formula, symmetry, system, theory, remark, D(E) averaged from about 0.4 eV below to about 0.4 eV above EF [states/eV per atom]
Ba2CuGa7, Cmm2, "Sn substituting for Ga (site 1 of 5), 1 in 21", HSE06 hybrid DFT, doubtful, 0.289
GeSiC, Cm, "neutral C vacancy (site 1 of 2), 36-atom cell", HSE06 hybrid DFT, -, 0.103